First-principles data

With sX-LDA, we obtain for Rb₆TaNbSe₆Te₂ (Cm) (remark: doubtful: it includes the strain energy of another functional's geometry) a ΔH_mix relative to Rb₃NbSe₃Te (Cmc21) and Rb₃TaSe₃Te (Cmc21) of 0.040 meV/atom.